First-principles data

CsHgZnF6 (Imma) | DFT (r2SCAN) | computed band-gap energy 0.00 eV
Rb3TlCe2Se6 (C2/m) | hybrid DFT (HSE06) | computed band-gap energy 1.20 eV
TlInUCl6 (P-31c) | hybrid DFT (HSE06) | computed band-gap energy 2.69 eV
Na2NpCl5 (Cmcm) | hybrid DFT (HSE06) | computed band-gap energy 3.77 eV
PbMgGe2Cl8 (P-1) | hybrid DFT (HSE06) | computed band-gap energy 4.29 eV
C14H18N2O4S (P-1) | hybrid DFT (HSE06) | computed band-gap energy 3.99 eV
C10H4Cl2N4S4 (P21/c) | hybrid DFT (HSE06) | computed band-gap energy 2.02 eV
CrNiPd4 (C2/m) | DFT (r2SCAN) | computed band-gap energy 0.00 eV
FrH2I (Pmmn) | hybrid DFT (HSE06) | computed band-gap energy 5.28 eV
K2HfWO6 (Fm-3m) | DFT (r2SCAN) | computed band-gap energy 2.48 eV
Ac2CdN2Br2 (C2/m) | hybrid DFT (HSE06) | computed band-gap energy 3.47 eV
Na4TeO5 (P-1) | GW (G0W0 from r2SCAN) | computed band-gap energy 5.27 eV
Cs5H3Br2 (C2/m) | hybrid DFT (HSE06) | computed band-gap energy 3.83 eV
Er2Cr2C3 (C2/m) | DFT (r2SCAN) (remark: 4f levels left out) | computed band-gap energy 0.00 eV
CsTl2NpCl8 (P-1) | hybrid DFT (HSE06) | computed band-gap energy 0.57 eV
Tl4YNp3Se8 (R-3m) | hybrid DFT (HSE06) | computed band-gap energy 1.69 eV